DFT results

K2Na2SeTe [P4mm] | PBEsol | bulk modulus B: 20 GPa
orthorhombic barium strontium oxide (BaSr3O4) [Amm2, orthorhombic] | WC (remark: doubtful: it includes the strain energy of another functional's geometry) | formation energy from the elements: -2.60 eV/atom
Hf2Pt2InSb [I-42d] | r2SCAN | cell volume per atom: 21.3 Å³/atom
TaZnAl2 [P4/mmm] | HSE06 | electronic DOS in a window of about ±0.4 eV centered on the Fermi energy: 0.325 states/eV per atom
tetragonal Ru5GeSi4 [P4/mmm, tetragonal], (110) face, 8.3 Å film | N12 (remark: doubtful: it includes the strain energy of another functional's geometry) | surface energy γ: 1.93 J m⁻²
orthorhombic calcium indate [Cmcm, orthorhombic], P_O (next to 2 Ca and 3 In), 1 in 16 | r2SCAN | substitutional energy: 6.49 eV
tetragonal Zr-Cu-Al compound ZrCuAl2 [P4/mmm, tetragonal], Zn_Al, 1 in 16 | r²SCAN+D3(BJ)-ATM | substitutional energy: 0.55 eV
Ta2CN [Cmc21], (110) surface, 12.4 Å film | r²SCAN+rVV10 | electronic DOS in a window of about ±0.2 eV centered on the Fermi energy: 0.436 states/eV per atom
tetragonal Ni-Ga-Al compound Ni3Ga2Al [P4/mmm, tetragonal], (110) face, 8.1 Å film | HSE12 (remark: doubtful) | E_vac − E_F: 4.80 eV
tetragonal Mg-Ti-Au compound MgTiAu4 [P4/mmm, tetragonal], (110) face, 9.6 Å film | HSE06 | calculated electronic band gap: 0.00 eV
hexagonal Co-Ni compound Co3Ni [P6_3/mmc, hexagonal] | r2SCAN | electronic DOS in a window of about ±0.4 eV centered on the Fermi energy: 0.691 states/eV per atom | spin polarization P close to the Fermi level: -61.99 % | maximum local spin moment: 1.897 μ_B
monoclinic CuGeSiP3 [Cm, monoclinic], (010) face, 5.6 Å film | r2SCAN | E_vac − E_F: 5.35 eV
trigonal Pd-In compound Pd2In3 [P-3m1, trigonal] | vdW-DF3-opt2 | electronic DOS in a window of about ±0.4 eV centered on the Fermi energy: 0.294 states/eV per atom
tetragonal Ir-Pt compound IrPt3 [P4/nmm, tetragonal], (100) face, 6.9 Å film | PBEsol | nearest-neighbor distance averaged over all atoms: 2.618 Å | vertical distance between the film's topmost and bottommost nuclei: 5.364 Å | smallest interatomic separation: 2.573 Å
orthorhombic scandium gallium aluminum nitride (Sc3GaAlN5) [Imm2, orthorhombic], (010) face, 8.8 Å film | r²SCAN+D3(BJ)-ATM | electron affinity χ: 2.89 eV
cubic cesium thallium manganese chloride (Cs2TlMnCl6) [Fm-3m, cubic], (110) face, 11.2 Å film | PBEsol | E_vac − E_F: 5.07 eV